crystal; symmetry; case; method; result
triclinic Nb4O9(O2); P1; -; r²SCAN; "shear modulus 55 GPa; Young's modulus 143 GPa"
triclinic In3AsSe6; P-1; -; DD-r2SCANH with spin-orbit coupling; computed band gap 1.57 eV
monoclinic RbAgSiTe3; C2/m; -; r2SCAN+rVV10; formation energy -0.41 eV per atom
ScHfCuAl3; R3m; -; r²SCAN; volume 16.7 Å³ per atom
hexagonal KLuO2; P63/mmc; -; HSE; computed band gap 5.51 eV
triclinic Rh4GaGeAs2(010) slab; P1; -; r2SCAN+rVV10; surface energy 1.12 J/m²
tetragonal BaLa5Ni4B4ON5; P4/mmm; -; r2SCAN+rVV10; volume 14.2 Å³ per atom
orthorhombic Zr3TaBN3; Cmcm; -; r²SCAN; net magnetic moment 0.00 μB per atom
monoclinic PdSbO4(10-1) slab; P21/c; -; r²SCAN; surface energy 1.11 J/m²
monoclinic Gd4Ti3O12; P21/c; -; r²SCAN; bulk modulus 152 GPa
tetragonal Sm5Pt2Sb; I4/mcm; -; r²SCAN; volume 27.0 Å³ per atom
Nb2Re; I4/mmm; (112) surface; r²SCAN; surface energy 3.03 J/m²
tetragonal MgHgGeTe4; I-4; -; r2SCAN+rVV10; volume 32.7 Å³ per atom
rhombohedral LiScTi2O6(01-12) slab; R3; -; r²SCAN; surface energy 1.28 J/m²
triclinic Ca8In2O11; P-1; -; HSE; computed band gap 4.73 eV
rhombohedral Tl2CaTe2; R-3m; -; r2SCAN+rVV10; net magnetic moment 0.00 μB per atom